Compound	System	Method	Remark	Common logarithm of k_des in s⁻¹ for the molecularly adsorbed species leaving intact at 150 °C	Common logarithm of k_des in s⁻¹ for the molecularly adsorbed species leaving intact at 250 °C
amorphous SiO2 with 4.1 OH/nm²	tetrakis(dimethylamido)hafnium adsorbed on a full inhibitor layer of dichlorodimethylsilane (bound by SiMe2Cl2 + H* → SiC2H6Cl* + HCl; 2.8 per nm²), supercell area of 1.45 nm²	transition-state theory on ωB97M-V//r2SCAN+rVV10	not checked against measurements; one patch of a glass that a learned potential made; the slab has a lower form; with estimated vibrations	11.4	12.9